First-principles data

Within MACE-MPA-0 (machine-learned potential), Zn2Au4HfMg (space group P4/mmm) is found to have a G_VRH of 25.40 GPa, a Hill-averaged Young's modulus of 70.61 GPa, a c11 of 159.1 GPa, a c12 of 65.50 GPa, a c13 of 100.2 GPa and a c33 of 113.5 GPa.
Within LDA, PbAg2S2 (space group P-3m1) is found to have a lowest optical phonon frequency at Γ (imaginary shown as negative) of 52.17 cm⁻¹.